Computed values

## INiO6Rb (space group P312)
HSE06 results
theoretical energy band gap: 3.23 eV

## CoMoNb (space group I4mm)
PBEsol results
density of states within about 0.2 eV of the Fermi energy: 1.024 states/eV per atom
average band velocity magnitude at EF: 3.646 10⁵ m/s

## HfZrO2Se2 (space group Pmm2)
GW (G₀W₀@PBE) results
theoretical energy band gap: 1.62 eV

## AgMnInTe3 (space group Cm), spins up-up-down
HSE06 results
net magnetization: 0.28 μ_B/atom